Formula, Method, Remark, Closest Mo separation at the diffusion saddle point (lowest-barrier hop) [Å], h_TS of the easiest hop (zero at the clean surface's outermost atom) [Å], Atoms-in-molecules (AIM) charge at the saddle point of the minimum-barrier hop [e], Magnitude of the Hirshfeld atomic spin population N↑ − N↓ of the adatom at the easiest hop's saddle point [Bohr magnetons]
isolated Mo adatom on Mo(110) with in-surface Ni at a concentration of 1/4 ML, r2SCAN+rVV10, the added element's arrangement is assumed, 2.22, 1.78, -0.03, 0.00